| Crystal | Space group | System | Functional | Remark | Result |
|---|---|---|---|---|---|
| TaMnPt$_2$ | I4/mmm | (1 0 0) facet, d$_{slab}$ = 5.8 Å | BEEF-vdW | - | mean density of states in a window of roughly ±0.2 eV centred on E$_F$ 0.846 states/eV per atom; near-E$_F$ spin polarization -7.67 %; maximum local spin moment 3.982 μB |
| Ba$_5$Mg | P4/mmm | (1 1 0) facet, d$_{slab}$ = 6.1 Å | HISS | - | work function φ 2.4 eV |
| ordered Rb$_{0.5}$K$_{0.5}$SnBi | P3m1 | - | HISS | - | calculated maximum bandgap in the neighbourhood of the Fermi energy 0.266 eV; calculated ε(lowest unoccupied) − ε(highest occupied) 0.266 eV |
| Ga$_2$AlBAs$_4$ | P$\bar{4}$2m | Ge substituting for Al (GeAl), on 1 of 8 sublattice sites | HSE | - | calculated maximum bandgap in the neighbourhood of the Fermi energy 1.134 eV; calculated ε(lowest unoccupied) − ε(highest occupied) 0.000 eV |
| RuSbAs | P2$_1$/c | - | GLLB-SC | - | calculated energy band gap 0.3 eV |
| alpha-SnO | - | Te substituting for Sn (TeSn), on 1 of 16 sublattice sites | r2SCAN+rVV10 | doubtful | substitution energy E$_{sub}$ 3.6 eV |
| V$_2$Ni$_3$PtSi$_6$ | Fmm2 | - | optPBE-vdW | - | net magnetization 0.1 μB/atom |
| BaSrAl2 | Cmcm | - | HSE | doubtful: it includes the strain energy of another functional's geometry | enthalpy of formation -0.3 eV per atom |
| ordered Mg$_{0.25}$Cd$_{0.75}$Te$_{0.125}$S$_{0.125}$Se$_{0.75}$ | P1 | - | HSE12 | doubtful: it includes the strain energy of another functional's geometry | excess enthalpy over a mechanical mixture of Cm MgCd$_3$SSe$_3$ and Cm MgCd$_3$TeSe$_3$ 0.897 meV/atom |
| Pb$_4$SnSe$_2$Te$_3$ | I4mm | (1 0 0) facet, d$_{slab}$ = 8.9 Å | HSE | - | CBM depth below vacuum 3.7 eV |
| ordered CdS$_{0.4}$Se$_{0.2}$Te$_{0.4}$ | Cm | (0 1 0) facet, d$_{slab}$ = 8.7 Å | HISS+SOC | - | calculated energy band gap 2.5 eV |
| Ti$_3$Ga | Pmmn | (1 0 0) facet, d$_{slab}$ = 9.2 Å | HSE | - | calculated energy band gap 0.0 eV |
| ordered CuGaSe$_{0.5}$Te$_{1.5}$ | Cm | - | r²SCAN | - | volume per atom 26 Å3/atom |
| ScBiS$_3$ | P2$_1$/m | - | HISS+SOC | - | calculated smallest direct gap 1.986 eV |
| Cs2NiCl5 | I4mm | (100) surface, 18.0 Å film | vdW-DF2 | - | net magnetization 0.1 μB/atom |
| Ag8Al3 | C2/m | (001) surface, 10.1 Å film | GGA-PBEsol | - | work function φ 4.3 eV |